First-principles data

When CrMn5Ru2 (space group C2) is calculated with DFT (r2SCAN), the Drude plasma frequency is 2.39 eV, the r.m.s. Fermi speed is 2.29 ×10⁵ m/s, the bulk resistivity × electron mean free path is 21.9 ×10⁻¹⁶ Ω m², the min. plasma freq. is 1.98 eV, the maximum plasma energy ħω_p is 2.74 eV and the figure of merit ρλ along the optimal transport axis is 17.1 ×10⁻¹⁶ Ω m².

When Bi2CoSbO8 (space group Cmmm) is calculated with r2SCAN+U, the Drude plasma frequency is 2.32 eV, the r.m.s. Fermi speed is 4.56 ×10⁵ m/s, the bulk resistivity × electron mean free path is 43.5 ×10⁻¹⁶ Ω m², the min. plasma freq. is 1.35 eV, the maximum plasma energy ħω_p is 3.20 eV and the figure of merit ρλ along the optimal transport axis is 22.5 ×10⁻¹⁶ Ω m².

When CeAuPb (space group P6_3/mmc) is calculated with DFT (r2SCAN), the Drude plasma frequency is 1.71 eV, the r.m.s. Fermi speed is 2.98 ×10⁵ m/s, the bulk resistivity × electron mean free path is 57.1 ×10⁻¹⁶ Ω m², the min. plasma freq. is 1.27 eV, the maximum plasma energy ħω_p is 1.89 eV and the figure of merit ρλ along the optimal transport axis is 48.9 ×10⁻¹⁶ Ω m².

When Zr4Mo2Ga3C3 (space group C2/c) is calculated with DFT (r2SCAN), the Drude plasma frequency is 2.40 eV, the r.m.s. Fermi speed is 3.32 ×10⁵ m/s, the bulk resistivity × electron mean free path is 29.9 ×10⁻¹⁶ Ω m², the min. plasma freq. is 1.79 eV, the maximum plasma energy ħω_p is 2.91 eV and the figure of merit ρλ along the optimal transport axis is 21.3 ×10⁻¹⁶ Ω m².

When Ca2Rh5InGa2 (space group P4/mbm) is calculated with DFT (r2SCAN), the Drude plasma frequency is 3.04 eV, the r.m.s. Fermi speed is 4.01 ×10⁵ m/s, the bulk resistivity × electron mean free path is 24.0 ×10⁻¹⁶ Ω m², the min. plasma freq. is 2.87 eV, the maximum plasma energy ħω_p is 3.36 eV and the figure of merit ρλ along the optimal transport axis is 18.3 ×10⁻¹⁶ Ω m².

We ran DFT (r2SCAN) on LaCo4Ge2 (space group P42/mnm) and found that its Drude plasma frequency is 3.08 eV, its r.m.s. Fermi speed is 2.96 ×10⁵ m/s, its bulk resistivity × electron mean free path is 19.0 ×10⁻¹⁶ Ω m², its min. plasma freq. is 2.73 eV, its maximum plasma energy ħω_p is 3.69 eV and its figure of merit ρλ along the optimal transport axis is 12.3 ×10⁻¹⁶ Ω m².

When LuPbH (space group P-6m2) is calculated with DFT (r2SCAN), the Drude plasma frequency is 5.50 eV, the r.m.s. Fermi speed is 10.3 ×10⁵ m/s, the bulk resistivity × electron mean free path is 17.0 ×10⁻¹⁶ Ω m², the min. plasma freq. is 2.55 eV, the maximum plasma energy ħω_p is 6.49 eV and the figure of merit ρλ along the optimal transport axis is 12.3 ×10⁻¹⁶ Ω m².

When TiNb2Zn6 (space group P6/mmm) is calculated with DFT (r2SCAN), the Drude plasma frequency is 3.02 eV, the r.m.s. Fermi speed is 3.58 ×10⁵ m/s, the bulk resistivity × electron mean free path is 20.1 ×10⁻¹⁶ Ω m², the min. plasma freq. is 2.24 eV, the maximum plasma energy ħω_p is 4.17 eV and the figure of merit ρλ along the optimal transport axis is 11.4 ×10⁻¹⁶ Ω m².

When Ag2TiV2Te6 (space group C2/m) is calculated with r2SCAN+rVV10, the Drude plasma frequency is 1.42 eV, the r.m.s. Fermi speed is 2.81 ×10⁵ m/s, the bulk resistivity × electron mean free path is 91.7 ×10⁻¹⁶ Ω m², the min. plasma freq. is 0.70 eV, the maximum plasma energy ħω_p is 1.68 eV and the figure of merit ρλ along the optimal transport axis is 68.6 ×10⁻¹⁶ Ω m².

We ran DFT (r2SCAN) on La2Ni3RhAs4 (space group P-4m2) and found that its Drude plasma frequency is 3.01 eV, its r.m.s. Fermi speed is 4.01 ×10⁵ m/s, its bulk resistivity × electron mean free path is 26.7 ×10⁻¹⁶ Ω m², its min. plasma freq. is 2.58 eV, its maximum plasma energy ħω_p is 3.20 eV and its figure of merit ρλ along the optimal transport axis is 22.7 ×10⁻¹⁶ Ω m².

When Sr2MgPd4Zn3 (space group P-4m2) is calculated with DFT (r2SCAN), the Drude plasma frequency is 4.21 eV, the r.m.s. Fermi speed is 6.17 ×10⁵ m/s, the bulk resistivity × electron mean free path is 19.0 ×10⁻¹⁶ Ω m², the min. plasma freq. is 3.84 eV, the maximum plasma energy ħω_p is 4.38 eV and the figure of merit ρλ along the optimal transport axis is 17.8 ×10⁻¹⁶ Ω m².

When Ag2AuZn4 (space group Cmmm) is calculated with DFT (r2SCAN), the Drude plasma frequency is 6.84 eV, the r.m.s. Fermi speed is 10.9 ×10⁵ m/s, the bulk resistivity × electron mean free path is 12.0 ×10⁻¹⁶ Ω m², the min. plasma freq. is 6.39 eV, the maximum plasma energy ħω_p is 7.09 eV and the figure of merit ρλ along the optimal transport axis is 11.0 ×10⁻¹⁶ Ω m².

When PdSnSb (space group F-43m) is calculated with DFT (r2SCAN), the Drude plasma frequency is 6.54 eV, the r.m.s. Fermi speed is 8.29 ×10⁵ m/s and the bulk resistivity × electron mean free path is 10.1 ×10⁻¹⁶ Ω m².

When Sr3CuAg2 (space group Pnma) is calculated with DFT (r2SCAN), the Drude plasma frequency is 2.17 eV, the r.m.s. Fermi speed is 3.35 ×10⁵ m/s, the bulk resistivity × electron mean free path is 38.0 ×10⁻¹⁶ Ω m², the min. plasma freq. is 1.60 eV, the maximum plasma energy ħω_p is 3.00 eV and the figure of merit ρλ along the optimal transport axis is 21.9 ×10⁻¹⁶ Ω m².

We ran r2SCAN+rVV10 on La4NSe2S (space group P2/m) and found that its Drude plasma frequency is 2.85 eV, its r.m.s. Fermi speed is 4.17 ×10⁵ m/s, its bulk resistivity × electron mean free path is 27.5 ×10⁻¹⁶ Ω m², its min. plasma freq. is 2.39 eV, its maximum plasma energy ħω_p is 3.16 eV and its figure of merit ρλ along the optimal transport axis is 23.3 ×10⁻¹⁶ Ω m².

When InSb2Se (space group R3m) is calculated with r2SCAN+rVV10, the Drude plasma frequency is 3.88 eV, the r.m.s. Fermi speed is 6.35 ×10⁵ m/s, the bulk resistivity × electron mean free path is 22.2 ×10⁻¹⁶ Ω m², the min. plasma freq. is 3.64 eV, the maximum plasma energy ħω_p is 3.99 eV and the figure of merit ρλ along the optimal transport axis is 21.4 ×10⁻¹⁶ Ω m².

We ran DFT (r2SCAN) on Ba2PtSi (space group P21/m) and found that its Drude plasma frequency is 1.85 eV, its r.m.s. Fermi speed is 3.00 ×10⁵ m/s, its bulk resistivity × electron mean free path is 46.6 ×10⁻¹⁶ Ω m², its min. plasma freq. is 1.06 eV, its maximum plasma energy ħω_p is 2.68 eV and its figure of merit ρλ along the optimal transport axis is 23.9 ×10⁻¹⁶ Ω m².

We ran DFT (r2SCAN) on CaZnIn5 (space group P4/mmm) and found that its Drude plasma frequency is 7.02 eV, its r.m.s. Fermi speed is 11.1 ×10⁵ m/s, its bulk resistivity × electron mean free path is 11.7 ×10⁻¹⁶ Ω m², its min. plasma freq. is 6.54 eV, its maximum plasma energy ħω_p is 7.25 eV and its figure of merit ρλ along the optimal transport axis is 11.2 ×10⁻¹⁶ Ω m².

When GdCr4Al8 (space group I4/mmm) is calculated with DFT (r2SCAN), the Drude plasma frequency is 2.09 eV, the r.m.s. Fermi speed is 3.23 ×10⁵ m/s, the bulk resistivity × electron mean free path is 37.8 ×10⁻¹⁶ Ω m², the min. plasma freq. is 1.59 eV, the maximum plasma energy ħω_p is 2.30 eV and the figure of merit ρλ along the optimal transport axis is 31.9 ×10⁻¹⁶ Ω m².

When PuNiAs (space group P6_3/mmc) is calculated with DFT (r2SCAN), the Drude plasma frequency is 1.58 eV, the r.m.s. Fermi speed is 2.52 ×10⁵ m/s, the bulk resistivity × electron mean free path is 54.9 ×10⁻¹⁶ Ω m², the min. plasma freq. is 1.57 eV, the maximum plasma energy ħω_p is 1.61 eV and the figure of merit ρλ along the optimal transport axis is 53.4 ×10⁻¹⁶ Ω m².

We ran DFT (r2SCAN) on Ca2IrPdN (space group P4/mmm) and found that its Drude plasma frequency is 4.61 eV, its r.m.s. Fermi speed is 6.81 ×10⁵ m/s, its bulk resistivity × electron mean free path is 16.5 ×10⁻¹⁶ Ω m², its min. plasma freq. is 2.68 eV, its maximum plasma energy ħω_p is 7.03 eV and its figure of merit ρλ along the optimal transport axis is 7.65 ×10⁻¹⁶ Ω m².

We ran DFT (r2SCAN) on KZn3(CO3)4 (space group R32) and found that its Drude plasma frequency is 1.21 eV, its r.m.s. Fermi speed is 1.44 ×10⁵ m/s, its bulk resistivity × electron mean free path is 50.1 ×10⁻¹⁶ Ω m², its min. plasma freq. is 0.76 eV, its maximum plasma energy ħω_p is 1.39 eV and its figure of merit ρλ along the optimal transport axis is 39.7 ×10⁻¹⁶ Ω m².

We ran DFT (r2SCAN) on Ti5VMn6 (space group Immm) and found that its Drude plasma frequency is 4.32 eV, its r.m.s. Fermi speed is 3.41 ×10⁵ m/s, its bulk resistivity × electron mean free path is 10.0 ×10⁻¹⁶ Ω m², its min. plasma freq. is 4.00 eV, its maximum plasma energy ħω_p is 4.70 eV and its figure of merit ρλ along the optimal transport axis is 7.94 ×10⁻¹⁶ Ω m².

When La6PtZn5 (space group Cmmm) is calculated with DFT (r2SCAN), the Drude plasma frequency is 3.14 eV, the r.m.s. Fermi speed is 3.61 ×10⁵ m/s, the bulk resistivity × electron mean free path is 21.1 ×10⁻¹⁶ Ω m², the min. plasma freq. is 3.04 eV, the maximum plasma energy ħω_p is 3.18 eV and the figure of merit ρλ along the optimal transport axis is 20.6 ×10⁻¹⁶ Ω m².

We ran r2SCAN+rVV10 on Ag2TeSe2 (space group C2/m) and found that its Drude plasma frequency is 3.17 eV, its r.m.s. Fermi speed is 6.61 ×10⁵ m/s, its bulk resistivity × electron mean free path is 34.3 ×10⁻¹⁶ Ω m², its min. plasma freq. is 1.92 eV, its maximum plasma energy ħω_p is 3.84 eV and its figure of merit ρλ along the optimal transport axis is 25.7 ×10⁻¹⁶ Ω m².

We ran DFT (r2SCAN) on CaY2GaN (space group P4/mmm) and found that its Drude plasma frequency is 0.96 eV, its r.m.s. Fermi speed is 3.72 ×10⁵ m/s, its bulk resistivity × electron mean free path is 212 ×10⁻¹⁶ Ω m², its min. plasma freq. is 0.89 eV, its maximum plasma energy ħω_p is 1.10 eV and its figure of merit ρλ along the optimal transport axis is 174 ×10⁻¹⁶ Ω m².

When VPdAu (space group I4mm) is calculated with DFT (r2SCAN), the Drude plasma frequency is 2.92 eV, the r.m.s. Fermi speed is 3.58 ×10⁵ m/s, the bulk resistivity × electron mean free path is 22.5 ×10⁻¹⁶ Ω m², the min. plasma freq. is 2.84 eV, the maximum plasma energy ħω_p is 2.95 eV and the figure of merit ρλ along the optimal transport axis is 21.4 ×10⁻¹⁶ Ω m².

We ran DFT (r2SCAN) on Sc4CoRu2Sn (space group R-3m) and found that its Drude plasma frequency is 2.12 eV, its r.m.s. Fermi speed is 3.32 ×10⁵ m/s, its bulk resistivity × electron mean free path is 41.0 ×10⁻¹⁶ Ω m², its min. plasma freq. is 0.86 eV, its maximum plasma energy ħω_p is 2.52 eV and its figure of merit ρλ along the optimal transport axis is 29.8 ×10⁻¹⁶ Ω m².

We ran DFT (r2SCAN) on LaAgSi (space group Immm) and found that its Drude plasma frequency is 1.70 eV, its r.m.s. Fermi speed is 3.58 ×10⁵ m/s, its bulk resistivity × electron mean free path is 71.3 ×10⁻¹⁶ Ω m², its min. plasma freq. is 1.46 eV, its maximum plasma energy ħω_p is 1.93 eV and its figure of merit ρλ along the optimal transport axis is 69.1 ×10⁻¹⁶ Ω m².

We ran DFT (r2SCAN) on CaRhBN (space group P4/nmm) and found that its Drude plasma frequency is 4.81 eV, its r.m.s. Fermi speed is 7.10 ×10⁵ m/s, its bulk resistivity × electron mean free path is 16.0 ×10⁻¹⁶ Ω m², its min. plasma freq. is 0.52 eV, its maximum plasma energy ħω_p is 5.88 eV and its figure of merit ρλ along the optimal transport axis is 10.7 ×10⁻¹⁶ Ω m².

When BaCaMg2In2 (space group P-3m1) is calculated with DFT (r2SCAN), the Drude plasma frequency is 3.12 eV, the r.m.s. Fermi speed is 4.93 ×10⁵ m/s, the bulk resistivity × electron mean free path is 26.2 ×10⁻¹⁶ Ω m², the min. plasma freq. is 2.80 eV, the maximum plasma energy ħω_p is 3.26 eV and the figure of merit ρλ along the optimal transport axis is 24.6 ×10⁻¹⁶ Ω m².

When Ca2Ir3AgGe4 (space group P-4m2) is calculated with DFT (r2SCAN), the Drude plasma frequency is 4.08 eV, the r.m.s. Fermi speed is 4.68 ×10⁵ m/s, the bulk resistivity × electron mean free path is 14.5 ×10⁻¹⁶ Ω m², the min. plasma freq. is 3.02 eV, the maximum plasma energy ħω_p is 4.51 eV and the figure of merit ρλ along the optimal transport axis is 12.0 ×10⁻¹⁶ Ω m².